Simulation summary

We ran HSE06 on Pt₃Ta₅ (space group Cmmm) and found that its computed E_gap is 0.00 eV.